According to transition-state theory on r2SCAN+rVV10 with PBEsol's prefactor, a lone Co adatom at a step of Pd(100) whose edge runs along a close-packed row (remark: this method missed its lab check on barriers; the slab's magnetism may be an artefact; the prefactor is assumed, and may be tenfold off) has a rate per path of descending the step by exchange (25 °C) of 6300 s⁻¹, a rate per path of descending the step by exchange (100 °C) of 370000 s⁻¹, a rate per path of descending the step by exchange (250 °C) of 3.9e+07 s⁻¹ and a rate per path of descending the step by exchange (400 °C) of 5.1e+08 s⁻¹.

According to r2SCAN + transition-state theory with a kT/h prefactor, a Si dangling bond backed by two Si and one Ge near the SiO$_2$/Si$_{0.5}$Ge$_{0.5}$(001) interface, with the Si$_{0.5}$Ge$_{0.5}$ strained to Si (0.8 Å into the Si0.5Ge0.5 from interface 2, total charge 0, reaction: Si-H + H2O → Si-OH + H2) (remark: one path at one site in one model; not checked against measurements) has a log10 of the zero-point-corrected forward rate per second (at 125 °C) of -0.6, a log10 of the zero-point-corrected forward rate per second (at 400 °C) of 5.1, a log10 of the zero-point-corrected reverse rate per second (at 125 °C) of -4.2 and a log10 of the zero-point-corrected reverse rate per second (at 400 °C) of 3.0.